{"compound": "amorphous SiO2 with 4.1 OH per nm²", "system": "band of the O-H stretch of weakly hydrogen-bonded OH bonded to Hf and Si (one mode per cell) at the reacting site before the step (O)2HfCl2* + H2O → (O)2HfCl(OH)* + HCl (earlier: HfCl4 binds at O-H and loses Cl as HCl, then the grafted group loses Cl as HCl to another O-H), 1.5 nm² cell", "method": "rev-vdW-DF2", "remark": "one small patch, and a learned potential made the glass", "mean length of the stretching bonds [Å]": 0.983}